Nb2Ir3Co3 (space group Amm2, orthorhombic) was studied in PBEsol+DMFT, where its maximum PM-phase persistent d-shell moment equals 0.357 μB, its maximum equal-time d-shell moment equals 1.721 μB and its ratio of the quasiparticle effective mass to the band mass equals 1.529. Within PBEsol+DMFT, the (100) surface of FeCoPt (space group I4mm) (4.0 Å film) is found to have a maximum PM-phase persistent d-shell moment of 2.795 μB and a maximum equal-time d-shell moment of 2.935 μB.